compound  symmetry  case  method  remark  surface formation energy [J/m²]
GaNbHf2(110) surface  P4/mmm, No. 123  4.9 Å film  PET-MAD-S 1.6 (machine-learned potential)  -  1.9
Ir2In5  C2/c  (001) surface, 7.6 Å film  r²SCAN  -  0.9
AuSrP(11-20) surface  P-6m2, No. 187  4.3 Å film  vdW-DF2  doubtful: it includes the strain energy of another functional's geometry  0.8
Ni2LiSi(110) surface  Fm-3m, No. 225  9.7 Å film  optB88-vdW  doubtful: it includes the strain energy of another functional's geometry  1.5
AlZr6As2(10-10) surface  P-62m, No. 189  12.7 Å film  HSE  doubtful: it includes the strain energy of another functional's geometry  1.8
ZrAuInTe3(010) surface  P21/m, No. 11  6.1 Å film  GGA-PBEsol  -  0.5
Al2SrBa2As4(010) surface  C2/m, No. 12  4.2 Å film  GGA-PBEsol  -  0.6
SnSi8C(11-20) surface  R3m, No. 160  7.5 Å film  GGA-PBEsol  -  0.9
RuB  P-6m2  (11-20) surface, 9.9 Å film  r2SCAN+SOC  doubtful: it includes the strain energy of another functional's geometry  3.1
Nb4Mo3Cr  P4/mmm  (110) surface, 4.5 Å film  MACE-MPA-0 (machine-learned potential)  -  2.3
IrAsTe(010) surface  Pca21, No. 29  6.2 Å film  MACE-MPA-0+D3(BJ) (machine-learned potential)  -  1.3
Ir2NpSi2(100) surface  P4/nmm, No. 129  6.1 Å film  PET-OMat-S (machine-learned potential)  not the ground state  1.7
ZnPdLa3(110) surface  C2/m, No. 12  10.4 Å film  SevenNet-l3i5 (machine-learned potential)  -  0.4
Al4NiLa2Ge2(100) surface  I4/mmm, No. 139  4.2 Å film  r2SCAN+rVV10  -  1.3
MgScHf  P4/nmm  (100) surface, 7.9 Å film  WC  doubtful: it includes the strain energy of another functional's geometry  1.6
Sn4Au2Pd(010) surface  C2/m, No. 12  8.3 Å film  PET-OMat-S (machine-learned potential)  -  0.6
TiIrCuAl  F-43m  (110) surface, 6.4 Å film  HSE  doubtful: it includes the strain energy of another functional's geometry  1.9
D019 SnTi3(10-11) surface  -  10.3 Å film  DFT-LDA  doubtful: it includes the strain energy of another functional's geometry  2.2
SrSb2  P21/m  (110) surface, 6.4 Å film  HSE  doubtful: it includes the strain energy of another functional's geometry  0.5
In2AgNi(010) surface  Imm2, No. 44  8.6 Å film  HSE  doubtful: it includes the strain energy of another functional's geometry  0.9
Zr2Hf4CN5(010) surface  C2/m, No. 12  4.8 Å film  PET-OMat-S (machine-learned potential)  -  2.6
ZrRhAg2  I4/mmm  (100) surface, 7.6 Å film  HSEsol  doubtful: it includes the strain energy of another functional's geometry  1.9
Ba4PbAt4  C2/m  (001) surface, 10.6 Å film  PET-MAD-S 1.6 (machine-learned potential)  -  0.1
ordered PbSe0.8Te0.2(001) surface  I4/mmm, No. 139  15.4 Å film  PET-OMat-S (machine-learned potential)  -  0.2